Computed values

1. monoclinic Ba3Pd2Cu2 in #12: PET-OMat-S (machine-learned potential) volume 29.0 Å³/atom